Computed values

formula	symmetry	functional	strongest infrared line wavenumber [cm⁻¹]	intensity of the strongest IR band [km/mol]	infrared intensity sum [km/mol]	frequency of the highest polar LO mode [cm⁻¹]
Cd2SnGeP4	I-4	r2SCAN	320	875	2590	377
monoclinic Sr2YAg5S6	C2/m, #12	r2SCAN	178	1023	4299	341
monoclinic magnesium tetrachloroaluminate	C2/c, #15	r2SCAN+rVV10 and r2SCAN	473	493	2377	577
orthorhombic sodium tetrachlorogallate	P2_12_12_1, #19	r2SCAN+rVV10 and r2SCAN	369	143	777	398
orthorhombic rubidium tetrachlorocuprate	Cmce, #64	r2SCAN+rVV10 and HSE06	232	161	659	315
vlodavetsite (Ca2Al(SO4)2ClF2·4H2O)	-	r2SCAN	3476	7840	22421	3551
γ-yttrium disilicate	P2_1/c, #14	r2SCAN	910	2130	9408	1151
monoclinic Ca2ScSbO6	C2/m, #12	r2SCAN	631	1170	9058	784